{"compound": "BiScCr2O6", "space_group": "No. 146", "method": "r²SCAN+U", "maximum local spin magnetic moment μ_spin within a sphere [μ_B]": 2.43}
{"compound": "β-Cu2HgI4", "method": "r²SCAN+rVV10", "ab-plane effective electron mass [m_e]": 0.24, "electron mass parallel to the c-axis [m_e]": 0.40}
{"compound": "La3CoGaS7", "space_group": "P63", "method": "r²SCAN", "magnitude of the Co quadrupole coupling constant [MHz]": 94.7, "highest zero-field quadrupole resonance frequency of the Co nuclei [MHz]": 19.9, "principal component of the electric field gradient at the gallium site [×10²¹ V/m²]": -0.69, "electric field gradient asymmetry η at the gallium nucleus": 0.16, "magnitude of the Ga quadrupole coupling constant [MHz]": 2.84, "highest zero-field quadrupole resonance frequency of the Ga nuclei [MHz]": 1.43}
{"compound": "Nb2V3Fe", "space_group": "No. 194", "method": "r²SCAN", "C11 [GPa]": 296, "C12 [GPa]": 124, "C13 [GPa]": 148, "C33 [GPa]": 267, "C44 [GPa]": 78.5}